- amorphous Ga-Zn oxide (Ga:Zn = 1:5), Zn atom (bonded to 4 O; 2.85 Å from the defect) at an O vacancy holding two H (charge 0; as two H on metals; the missing O was bonded to 4 Zn; nearest metals Zn at 2.0 Å, Zn at 2.1 Å, Zn at 2.4 Å, Zn at 2.8 Å and Zn at 2.9 Å): LAK on r²SCAN geometries (remark: such values missed their lab check; a learned potential made the glass; includes a lasting rearrangement of the glass) ⁶⁷Zn quadrupolar coupling constant C_Q -21.4 MHz
- the transition state in the aqueous cleavage of the Mo-O bond of MoO2(OH)-OMoO2OH (a cluster model of MoO3) by OH⁻, 1 further explicit water, etchant at 1 mol/L, hydrolysis; at this point: Mo-O breaks: B3LYP-D4/C-PCM Mo–O_LG distance (LG: leaving group) 2.863 angstrom, modulus of the imaginary frequency ωi 64 cm⁻¹
- amorphous In-Zn oxide (In:Zn = 1:3), O atom (of a hydroxyl; neighbours Zn at 2.06 Å (which has 4 O), Zn at 2.07 Å (4 O), In at 2.18 Å (6 O); H at 0.979 Å; 0.98 Å from the defect) at interstitial H (charge +1; as a hydroxyl; nearest metals Zn at 2.3 Å, Zn at 2.5 Å, Zn at 2.5 Å, Zn at 2.5 Å and In at 2.6 Å): HSE06 on r²SCAN geometries (remark: such values missed their lab check; a learned potential made the glass) ¹⁷O quadrupolar coupling constant C_Q -5.67 MHz, ηQ 0.55
- amorphous In-Ga oxide (In:Ga = 2:1), O atom (bonded to 2 In and 2 Ga at 1.84 to 2.43 Å), defect-free, quenched sample 4: HSE06 on r²SCAN geometries (remark: such values missed their lab check; a learned potential made the glass) ¹⁷O quadrupolar coupling constant C_Q 2.99 MHz
- amorphous indium gallium zinc oxide with an atomic ratio of In:Ga:Zn = 2:1:2, hydroxyl's O at interstitial H (charge +1): HSE06 ΔSCF on r²SCAN geometries (remark: a learned potential made the glass; without the cell's charged background, about 0.2 eV higher per unit of positive charge; some sites aren't minima in HSE06; some sites include a lasting rearrangement of the glass) avg. ΔBE(O 1s) (28 sites, vs. mean O BE of the defect-free film) 1.45 eV, minimum ΔEB(O 1s) over 28 sites, referenced to the mean for O in the defect-free film 0.79 eV, shift in O 1s core-electron binding energy (ΔCEBE) from the O average of the film without defects, maximum of 28 sites 2.48 eV, site-averaged O 1s CLS in 2-fold indium coordination (4 sites, site BE minus mean O BE in the defect-free film) 1.13 eV, O 1s XPS binding energy shift from the oxygen average of the defect-free film, mean of the 3 sites coordinated to 2 In and 1 Ga 1.32 eV, O 1s XPS binding energy shift from the oxygen average of the defect-free film, mean of the 6 sites coordinated to 2 In and 1 Zn 1.31 eV
- cubic GaP, Mg_Ga–Vac_P center, charge -1, spin 1/2, about Cs symmetry, nucleus: Ga with 4 P at 2.36 to 2.37 Å, 3.98 Å from the atom with the most spin: HSE (remark: the isotropic part lacks core polarization) ⁶⁹Ga isotropic hyperfine coupling 78.8 MHz, anisotropic part (A∥ − a_iso)/2 of the ⁶⁹Ga hyperfine interaction 3.78 MHz
- reaction Cu(cod)* → Cu(cyclo[CCH2CH2CHCHCH2CH2CH])* + H* on Al/Cu-terminated θ-CuAl2(101), cod: 1,5-cyclooctadiene: harmonic transition-state theory on RPBE//rev-vdW-DF2 log10(kf/s⁻¹) at 200 °C 0.3, log10(kf/s⁻¹) at 300 °C 2.4, log10(kf/s⁻¹) at 400 °C 3.9, log10 of the reverse reaction rate per site in s⁻¹ at unit coverages and 300 °C 3.8
- Gd-substituted Pbca Hf0.5Zr0.5O2 (antipolar orthorhombic), Gd/(all cations) = 12.5%, compensating O vacancy site fraction = 3.12%, coherent with the (111) plane of the polar phase at -2% biaxial strain, in its own most stable orientation, one SQS supercell (Hf14Zr14Gd4O62): GGA-PBEsol (remark: not checked against measurements) short lattice constant of the pseudocubic cell 5.061 angstrom, intermediate axis length of the pseudocubic unit cell 5.104 angstrom, longest edge of the pseudocubic cell 5.191 angstrom
- loss of one H atom from adsorbed SiH4 to the Ir(211) surface, leaving SiH3* and H*, at a fluorine precoverage of 14.6 atoms per nm², slab area 1.09 × 10⁻¹⁴ cm² per cell: r²SCAN+rVV10//rev-vdW-DF2 (remark: the same calculation in rev-vdW-DF2 missed its lab check on clean surfaces' barriers; the layer rearranges into a lower form than its reference; it may split as it lands; the layer has a lower arrangement that the search missed; counts from the reactant's rearranged layer; the top may be too high, as its layer is in a higher form than the reactant's; the barrier may be too low, as DFT didn't follow the whole path) reaction barrier measured from the adsorbed reactant 0.42 eV
- amorphous Ga2O3, O atom (bonded to 3 Ga; 3.83 Å from the defect) at interstitial H (charge +1; as a hydroxyl; nearest metals Ga at 2.4 Å, Ga at 2.7 Å, Ga at 3.1 Å, Ga at 3.3 Å and Ga at 3.3 Å): LAK on r²SCAN geometries (remark: such values missed their lab check; a learned potential made the glass) ¹⁷O quadrupolar coupling constant C_Q -5.31 MHz
- the first intermediate in the aqueous cleavage of the Hf-O bond of Hf(OH)3-OHf(OH)3 (a cluster model of HfO2) by H3PO4, 1 further explicit water, etchant at 1 mol/L, a path on which the metal first binds the new group; at this point: with the bond whole and a new group other than water on the metal: ωB97M-V/SMD//B3LYP-D4 bond order (Wiberg) of the Hf–O linkage to the departing fragment 0.93, IAO partial charge of the central Hf 1.81 e, IAO charge on the leaving O -0.84 e
- MgAl2O4 spinel (space group Fd-3m), interstitial W: DD-RSH-CAM (remark: a lower state may be missing; the guest may have taken a host atom's site; a further charge may be stable; this method missed its lab check) most positive stable charge state 6 e